Q: What does DFT (r2SCAN) give for TiRhGa<sub>5</sub> [P4/mmm]?
A: The mean Bader basin volume (Ti) is 11.3 Å³, the mean Bader basin volume (Rh) is 18.8 Å³ and the mean Bader basin volume (Ga) is 16.3 Å³.

Task: estimate the DFT (r2SCAN) result for Ce<sub>6</sub>Mg<sub>23</sub>C [Fm-3m].
Answer: mean Bader basin volume (Ce) 28.0 Å³, mean Bader basin volume (Mg) 24.5 Å³ and mean Bader basin volume (C) 18.8 Å³

Task: estimate the r2SCAN+rVV10 result for C<sub>8</sub>H<sub>24</sub>Cl<sub>2</sub>N<sub>2</sub>Si<sub>4</sub> [P2<sub>1</sub>/c].
Answer: mean Bader basin volume (N) 19.3 Å³, mean Bader basin volume (H) 7.3 Å³, mean Bader basin volume (Si) 4.1 Å³, mean Bader basin volume (C) 14.5 Å³ and mean Bader basin volume (Cl) 35.4 Å³

Task: estimate the DFT (r2SCAN) result for SrFeCoSi<sub>2</sub> [I-4m2].
Answer: mean Bader basin volume (Sr) 17.5 Å³, mean Bader basin volume (Fe) 14.5 Å³, mean Bader basin volume (Co) 15.0 Å³ and mean Bader basin volume (Si) 19.0 Å³

Q: What does r2SCAN+U give for RbCaNpCl<sub>6</sub> [P-31c]?
A: The mean Bader basin volume (Rb) is 30.0 Å³, the mean Bader basin volume (Ca) is 13.2 Å³, the mean Bader basin volume (Np) is 21.5 Å³ and the mean Bader basin volume (Cl) is 37.4 Å³.

Q: What does DFT (r2SCAN) give for Ba<sub>2</sub>Pd<sub>4</sub>GaSn [P-3m1]?
A: The mean Bader basin volume (Ba) is 29.0 Å³, the mean Bader basin volume (Pd) is 23.9 Å³, the mean Bader basin volume (Ga) is 20.8 Å³ and the mean Bader basin volume (Sn) is 25.3 Å³.

Q: What does r2SCAN+rVV10 give for C2H4N4O2S2 [P21/c]?
A: The mean Bader basin volume (C) is 7.9 Å³, the mean Bader basin volume (H) is 2.8 Å³, the mean Bader basin volume (O) is 18.1 Å³, the mean Bader basin volume (N) is 15.6 Å³ and the mean Bader basin volume (S) is 15.1 Å³.

Q: What does DFT (r2SCAN) give for YMgCu<sub>4</sub> [F-43m]?
A: The mean Bader basin volume (Y) is 15.4 Å³, the mean Bader basin volume (Mg) is 6.5 Å³ and the mean Bader basin volume (Cu) is 17.6 Å³.